Computed values

Compound  Symmetry  System  Functional  Remark  Ionization energy [eV]
NaHgPS4  I-4  (100)-oriented surface, 15.9 Å film  HSE06  doubtful: the cells may differ in a second way, such as a distortion that only some of them made, so their differences needn't come from the stated change  6.20
Sb2Se3  -  two-dimensional (2D) nanosheet  LDA  -  5.06